First-principles data

1. Eu3YV4O16 in C222, No. 21: DFT-r2SCAN hole mass (along a) 10 m_e, hole mass (along c) 23 m_e, hole mass (along b) 27 m_e
2. K2AgAuS2 in C2/m, No. 12: r²SCAN+rVV10 hole mass (at 8° from the normal to the ab plane) 0.71 m_e, hole mass (along b) 1.4 m_e, hole mass (at 8° from a) 3.2 m_e